Calculated properties

| crystal | symmetry | functional | mean atomic volume [A^3/atom] |
|---|---|---|---|
| monoclinic O6 Rh2 Sn1 Zn1 | P21, No. 4 | r2SCAN+rVV10 | 11.3 |